Computed values

According to DFT (PBEsol), a (11-20)-oriented trigonal CdZnS₂ surface in P3m1 (7.9 Å thick) has a surface energy σ of 0.36 J m-2. At the DFT (PBEsol) level, a (001)-oriented tetragonal lead(II) iodide surface in P4₂/mnm (4.7 Å thick) shows a surface energy σ of 0.13 J m-2. According to PET-OMat-S (machine-learned potential), the (11-20) surface of GaAlSb2 in R3m (8.7 Å film) has a surface energy σ of 0.50 J m-2. At the PET-OMat-S (machine-learned potential) level, a (010)-oriented monoclinic Ga₂AlAs₂Sb surface in Cm (8.4 Å thick) shows a surface energy σ of 0.54 J m-2. At the DFT (r2SCAN) level, the (100) surface of Cd2ZnSSe2 in I-4m2 (6.3 Å film) shows a surface energy σ of 0.44 J m-2. At the DFT (PBE) level, a (001)-oriented rock-salt rubidium chloride surface in Fm-3m (9.8 Å thick) (remark: doubtful: it includes the strain energy of another functional's geometry) shows a surface energy σ of 0.10 J m-2. According to DFT (PBEsol), the (10-10) surface of wurtzite AlP in P63mc (10.0 Å film) has a surface energy σ of 0.87 J m-2. At the DFT (PBE) level, the (100) surface of RuNiGe2 in Pmn21 (4.7 Å film) shows a surface energy σ of 1.55 J m-2.